1. amorphous mixed oxide of indium, gallium and zinc in the atomic proportions 2:1:3, In atom (with a share of the trapped electrons; neighbours O at 2.12, 2.37, 2.39, 2.40 and 2.50 Å; nearest metal Zn at 2.70 Å; 2.66 Å from the defect) at interstitial H (charge -1; as a hydroxyl; nearest metals Zn at 2.5 Å, Zn at 2.5 Å, In at 2.7 Å, Ga at 2.7 Å and Zn at 3.2 Å): r²SCAN (remark: not checked against measurements; a learned potential made the glass; it may ionize in a larger cell; metals trap two of the electrons, and in HSE06 such forms are almost never as stable as charge +1; without the cell's charged background, about 0.2 eV higher per unit of positive charge; with the core hole its sign may differ) In 1s XPS binding energy shift (initial-state approximation) referenced to the mean of all In sites in the defect-free film 0.14 eV, ΔE$_{B}$(In 1s, initial state) with respect to the same site in the defect-free cell 0.32 eV
2. amorphous In-Ga-Zn oxide (In:Ga:Zn = 2:3:1), In atom (bonded to 6 O; 3.97 Å from the defect) at an O vacancy (charge +2; the missing O was bonded to 2 In and 2 Ga; nearest metals Ga at 2.2 Å, In at 2.4 Å, In at 2.5 Å, Ga at 3.0 Å and Ga at 3.3 Å): r²SCAN (remark: not checked against measurements; a learned potential made the glass; without the cell's charged background, about 0.2 eV higher per unit of positive charge; with the core hole its sign may differ) In 1s XPS binding energy shift (initial-state approximation) referenced to the mean of all In sites in the defect-free film -0.30 eV, ΔE$_{B}$(In 1s, initial state) with respect to the same site in the defect-free cell 0.07 eV
3. amorphous mixed oxide of indium, gallium and zinc in the atomic proportions 4:1:1, In atom (bonded to 5 O; to 6 O without the defect; 2.16 Å from the defect) at an O vacancy with one H 2.9 Å away (charge -1; as H on metal; the missing O was bonded to 3 In and 1 Zn; the metals nearest to the vacant site are In at 1.9 Å, In at 2.1 Å, Zn at 2.2 Å, In at 2.2 Å and In at 3.6 Å): r²SCAN (remark: not checked against measurements; a learned potential made the glass; it may ionize in a larger cell; metals trap two of the electrons, and in HSE06 such forms are almost never as stable as charge +1; without the cell's charged background, about 0.2 eV higher per unit of positive charge; with the core hole its sign may differ) In 1s XPS binding energy shift (initial-state approximation) referenced to the mean of all In sites in the defect-free film -0.31 eV, ΔE$_{B}$(In 1s, initial state) with respect to the same site in the defect-free cell 0.49 eV
4. amorphous In-Zn-O with In:Zn = 2:1, In atom (bonded to 5 O; 3.69 Å from the defect) at an O vacancy holding one H (charge +1; as H on metal; the missing O was bonded to 3 In and 1 Zn; nearest metals In at 2.3 Å, In at 2.4 Å, In at 2.4 Å, Zn at 2.7 Å and In at 2.9 Å): r²SCAN (remark: not checked against measurements; a learned potential made the glass; the structure isn't a minimum in HSE06; includes a lasting rearrangement of the glass; without the cell's charged background, about 0.2 eV higher per unit of positive charge; with the core hole its sign may differ) In 1s XPS binding energy shift (initial-state approximation) referenced to the mean of all In sites in the defect-free film -0.06 eV, ΔE$_{B}$(In 1s, initial state) with respect to the same site in the defect-free cell -0.06 eV
5. amorphous In-Ga-O with In:Ga = 3:1, In atom (bonded to 6 O; 3.93 Å from the defect) at an O vacancy holding one H (charge -1; as H on metal; the missing O was bonded to 4 In; nearest metals In at 1.7 Å, In at 2.3 Å, In at 2.4 Å, In at 2.7 Å and In at 3.2 Å): r²SCAN (remark: not checked against measurements; a learned potential made the glass; it may ionize in a larger cell; metals trap two of the electrons, and in HSE06 such forms are almost never as stable as charge +1; without the cell's charged background, about 0.2 eV higher per unit of positive charge; with the core hole its sign may differ) In 1s XPS binding energy shift (initial-state approximation) referenced to the mean of all In sites in the defect-free film 0.08 eV, ΔE$_{B}$(In 1s, initial state) with respect to the same site in the defect-free cell -0.16 eV
6. amorphous InGaZnO4 (cooled at 270 K/ps), In atom (bonded to 5 O; 3.77 Å from the defect) at an O vacancy with one H 2.3 Å away (charge -1; as H on metal; the missing O was bonded to 2 In and 2 Zn; the metals nearest to the vacant site are Zn at 1.6 Å, In at 1.8 Å, Zn at 1.9 Å, In at 2.3 Å and Ga at 3.4 Å): r²SCAN (remark: not checked against measurements; a learned potential made the glass; it may ionize in a larger cell; metals trap two of the electrons, and in HSE06 such forms are almost never as stable as charge +1; without the cell's charged background, about 0.2 eV higher per unit of positive charge; with the core hole its sign may differ) In 1s XPS binding energy shift (initial-state approximation) referenced to the mean of all In sites in the defect-free film -0.04 eV, ΔE$_{B}$(In 1s, initial state) with respect to the same site in the defect-free cell -0.06 eV
7. amorphous mixed oxide of indium, gallium and zinc in the atomic proportions 10:1:1, In atom (neighbours O at 2.06, 2.08, 2.12, 2.15 and 2.49 Å; nearest metal In at 3.17 Å; 3.2 Å from the defect) at interstitial H (charge +1; as a hydroxyl; nearest metals In at 2.5 Å, In at 2.6 Å, In at 2.6 Å, In at 2.7 Å and In at 3.2 Å): r²SCAN (remark: not checked against measurements; a learned potential made the glass; without the cell's charged background, about 0.2 eV higher per unit of positive charge; with the core hole its sign may differ) In 1s XPS binding energy shift (initial-state approximation) referenced to the mean of all In sites in the defect-free film 0.30 eV, ΔE$_{B}$(In 1s, initial state) with respect to the same site in the defect-free cell 0.32 eV
8. amorphous In-Ga oxide (In:Ga = 2:1), In atom (neighbours O at 2.05, 2.11, 2.18, 2.20, 2.26 and 2.58 Å; nearest metal Ga at 3.11 Å; 2.55 Å from the defect) at interstitial H (charge +1; as a hydroxyl; nearest metals In at 2.5 Å, In at 2.6 Å, Ga at 2.6 Å, In at 3.0 Å and In at 3.3 Å): r²SCAN (remark: not checked against measurements; a learned potential made the glass; without the cell's charged background, about 0.2 eV higher per unit of positive charge; with the core hole its sign may differ) In 1s XPS binding energy shift (initial-state approximation) referenced to the mean of all In sites in the defect-free film 0.27 eV, ΔE$_{B}$(In 1s, initial state) with respect to the same site in the defect-free cell 0.35 eV